- SrCaAgSb (F$\bar{4}$3m, #216): GGA-PBEsol softest optical mode frequency at q = 0 (negative if unstable) 64.67 cm^-1